| formula | symmetry | functional | result |
|---|---|---|---|
| Al<sub>6</sub>MnTi | P4/mmm, No. 123 | r²SCAN | plasma frequency 2.62 eV; root-mean-square Fermi velocity 3.69 ×10⁵ m/s; λ × ρ<sub>0</sub> 29.1 ×10⁻¹⁶ Ω m²; lowest Drude plasma frequency 1.23 eV; maximum plasma frequency 3.09 eV; ρλ product along the best axis 21.4 ×10⁻¹⁶ Ω m² |
| O<sub>13</sub>Te<sub>6</sub>Zn | R-3, No. 148 | HSE06 | calculated band-gap energy 4.26 eV |
| Hf<sub>2</sub>SbSe<sub>2</sub> | R-3m, No. 166 | r2SCAN+rVV10 | CIE 1976 lightness 65; CIELAB red-green coordinate a* -1; b* -4; C* 4 |
| In<sub>5</sub>ScZr<sub>4</sub> | P4/mmm, No. 123 | r²SCAN | spectral reflectance R(λ) at 450 nm 46 %; spectral reflectance R(λ) at 550 nm 45 %; spectral reflectance R(λ) at 633 nm 48 %; spectral reflectance R(λ) at 650 nm 48 % |